Within EAM (force field), WPdNi6 (P4/mmm) is found to have a bulk modulus of 181 GPa.
Within PET-OMat-S (machine-learned potential), FeRh4Si2 (R-3m) is found to have a bulk modulus of 196 GPa.